First-principles data

Crystal  Symmetry  Case  Functional  N(E) within ~0.2 eV of EF [states/eV per atom]
TaNbAl₆  C2/m  (0 1 0) slab, 5.7 Å film  DFT-PBEsol  0.657
Ni₅Li₄Ga  P4/m  (1 1 0) slab, 17.5 Å film  DFT-PBE  0.630
molybdenum monocarbide  P6₃/mmc  (101̄0) slab, 12.6 Å film  rVV10  0.391
TiRuSi  Pnma  (0 0 1) slab, 7.2 Å film  DFT-r2SCAN  1.005